Simulation summary

compound & symmetry & theory & result \\
\hline
SrGaSbO & R3m & r²SCAN+rVV10 & mass density 5.24 g/cc; decomposition energy (negative if stable) -47 meV atom⁻¹; cohesive energy (E_coh) 4.33 eV atom⁻¹ \\
Na2Ti4Nb4VN11 & R-3m & DFT (LDA) & mass density 6.16 g/cc; decomposition energy (negative if stable) 26 meV atom⁻¹; electronic DOS g(EF) 0.19 per eV per atom \\
Ba4Ru3O10 & Cmce & DFT-r2SCAN & mass density 6.69 g/cc; decomposition energy (negative if stable) -13 meV atom⁻¹; cohesive energy (E_coh) 5.43 eV atom⁻¹ \\
V4WC4 & P21/c & DFT-r2SCAN & mass density 7.98 g/cc; cohesive energy (E_coh) 6.87 eV atom⁻¹; electronic DOS g(EF) 0.497 per eV per atom \\